[PBEsol] Sc2InN3 [P-3m1], Hf(Sc) defect (site 1 of 2), 1-in-12 replacement (remark: doubtful: it includes the strain energy of another functional's geometry): substitutional energy = -0.26 eV